At the r²SCAN level, monoclinic Sc3O2Se2 [C2/m, #12] shows an enthalpy of formation of -2.77 eV per atom.
At the r²SCAN level, MnFe6Co [R-3m] shows an enthalpy of formation of -0.01 eV per atom.
According to r²SCAN, Ca2Rh4AuSb3 [P-4m2] has an enthalpy of formation of -0.67 eV per atom.
At the r²SCAN level, monoclinic Sc4COS2 [P2/m, #10] shows an enthalpy of formation of -2.09 eV per atom.
At the r²SCAN level, monoclinic Zr4Co3Rh [Pm, #6] shows an enthalpy of formation of -0.35 eV per atom.
According to r²SCAN+rVV10, triclinic C11H16Cu3N6OS3 [P-1, #2] has an enthalpy of formation of -0.05 eV per atom.
According to r²SCAN+rVV10, monoclinic C17H20ClN [P21, #4] has an enthalpy of formation of -0.07 eV per atom.
According to r²SCAN+rVV10, monoclinic Ba6BiI5 [C2/m, #12] has an enthalpy of formation of -1.59 eV per atom.
At the r²SCAN level, Ag2MnPuO6 [R-3] shows an enthalpy of formation of -1.64 eV per atom.
According to r²SCAN, orthorhombic Mn2Co [Imma, #74] has an enthalpy of formation of -0.11 eV per atom.
At the r²SCAN+rVV10 level, triclinic C7H8N2O8 [P-1, #2] shows an enthalpy of formation of -0.72 eV per atom.
According to r²SCAN, orthorhombic La2NiRh2 [Immm, #71] has an enthalpy of formation of -0.59 eV per atom.
According to r²SCAN+rVV10, TlSrI3 [Cmcm] has an enthalpy of formation of -1.46 eV per atom.
At the r²SCAN level, cubic La12Fe6Ga [Im-3, #204] shows an enthalpy of formation of 0.09 eV per atom.
At the r²SCAN+U+rVV10 level, monoclinic NaMnIBr2 [P21/m, #11] shows an enthalpy of formation of -1.31 eV per atom.
According to r²SCAN, tetragonal Ti4Bi2P [I4/mcm, #140] has an enthalpy of formation of -0.63 eV per atom.
According to r²SCAN+rVV10, monoclinic K3CeSn2Se6 [C2/m, #12] has an enthalpy of formation of -1.23 eV per atom.
At the r²SCAN level, SrZnIO6 [P312] shows an enthalpy of formation of -1.27 eV per atom.
According to r²SCAN+U, monoclinic Ba2NpTaO6 [C2/m, #12] has an enthalpy of formation of -3.37 eV per atom.
At the r²SCAN level, monoclinic Ag2Cu2TeO6 [C2/m, #12] shows an enthalpy of formation of -0.71 eV per atom.
According to r²SCAN, monoclinic Mn2Ga2Sn [C2/m, #12] has an enthalpy of formation of -0.02 eV per atom.
At the r²SCAN+rVV10 level, CsCuNpTe3 [Cmcm] shows an enthalpy of formation of -1.02 eV per atom.
At the r²SCAN level, CsRa2BiO5 [Immm] shows an enthalpy of formation of -1.97 eV per atom.
According to r²SCAN, rhombohedral SrPtF6 [R-3m, #166] has an enthalpy of formation of -2.62 eV per atom.